When CaNi$_2$Ga [P6$_3$/mmc, no. 194] is calculated with DFT (PBEsol), the incompressibility is 72 GPa.
When Ti$_5$TaAl$_2$C$_4$ [P3m1, no. 156] is calculated with DFT (PBEsol), the incompressibility is 177 GPa.
We ran DFT (PBEsol) on RuCu$_3$ [Pm-3m, no. 221] and found that its incompressibility is 203 GPa.
We ran DFT (r2SCAN) on SrBaAgBi [F-43m] and found that its incompressibility is 32 GPa.
We ran DFT (PBEsol) on IrIn$_2$ [I4/mcm, no. 140] and found that its incompressibility is 115 GPa.
We ran DFT (PBEsol) on ZnPdAu$_6$ [I4/mmm, no. 139] and found that its incompressibility is 171 GPa.
When CrFeCoSn [F-43m] is calculated with PET-OMat-S (machine-learned potential), the incompressibility is 138 GPa.
When Mg$_2$Zn$_3$CdSe$_2$Te$_4$ [C2, no. 5] is calculated with DFT (PBEsol), the incompressibility is 47 GPa.
We ran DFT (r2SCAN) on Mn2FeGe [F-43m] (remark: doubtful) and found that its incompressibility is 138 GPa.
When MoHf$_2$C$_3$ [P3m1, no. 156] is calculated with PET-OMat-S (machine-learned potential), the incompressibility is 172 GPa.
When GaPSSe$_3$ [P1, no. 1] is calculated with DFT (r2SCAN), the incompressibility is 23 GPa.
When In$_5$AlSb$_6$ [R3, no. 146] is calculated with DFT (PBEsol), the incompressibility is 44 GPa.
We ran SevenNet-l3i5 (machine-learned potential) on Ba$_2$SeS$_2$ [Cmc2$_1$, no. 36] and found that its incompressibility is 33 GPa.
We ran rVV10 on SbN$_2$SeS [C2/m, no. 12] and found that its incompressibility is 17 GPa.
We ran DFT (PBEsol) on Cs$_2$HgCl [Cmcm, no. 63] and found that its incompressibility is 8 GPa.
When SrSbO2Cl [Cmcm] is calculated with GAM, the incompressibility is 43 GPa.
We ran PET-MAD-S 1.6 (machine-learned potential) on Ir$_2$SnPb$_3$ [Pn-3m, no. 224] and found that its incompressibility is 93 GPa.
When TiTa2Nb5 [I4/mmm] is calculated with PET-OMat-S (machine-learned potential), the incompressibility is 164 GPa.
When PtPdNi$_2$Si$_2$ [P3m1, no. 156] is calculated with DFT (PBEsol), the incompressibility is 154 GPa.
We ran PET-OMAD-S (machine-learned potential) on ordered NbAs$_{0.75}$P$_{0.25}$ [C2, no. 5] and found that its incompressibility is 161 GPa.
We ran DFT (PBEsol) on Cu$_6$TeSe$_6$ [R-3m, no. 166] and found that its incompressibility is 46 GPa.
When Y$_2$NBr$_3$ [C2/m, no. 12] is calculated with DFT (PBEsol), the incompressibility is 18 GPa.
When chalcopyrite CuGaSe2 [I-42d] is calculated with DFT (r2SCAN), the incompressibility is 70 GPa. In experiments on it, the bulk modulus is 71 GPa (chalcopyrite).
When Ca$_2$VNi$_2$ [C2/m, no. 12] is calculated with DFT (r2SCAN), the incompressibility is 64 GPa.
We ran rigid-ion Morse (force field) on Ca4ZnO5 [I4] and found that its incompressibility is 119 GPa.
When CaPd$_3$Au$_2$ [P6/mmm, no. 191] is calculated with DFT (PBEsol), the incompressibility is 131 GPa.
We ran DFT (PBEsol) on HfTaAsP [P-6m2, no. 187] and found that its incompressibility is 165 GPa.
We ran PET-OMat-S+D3(BJ) (machine-learned potential) on Li3BaSr2P3 [R32] and found that its incompressibility is 43 GPa.
We ran DFT (PBEsol) on ordered NiIn$_{0.25}$Al$_{0.75}$ [P4/mmm, no. 123] and found that its incompressibility is 161 GPa.
When CuHg$_2$BSe$_2$S$_2$ [Pmn2$_1$, no. 31] is calculated with DFT (PBEsol), the incompressibility is 72 GPa.
We ran PET-OMAD-S (machine-learned potential) on ordered Hf$_{0.5}$Zr$_{0.5}$AgCuAl [P-4m2, no. 115] and found that its incompressibility is 125 GPa.
When ordered AlP$_{0.25}$As$_{0.25}$Sb$_{0.5}$ [P3m1, no. 156] is calculated with PET-OMat-S (machine-learned potential), the incompressibility is 58 GPa.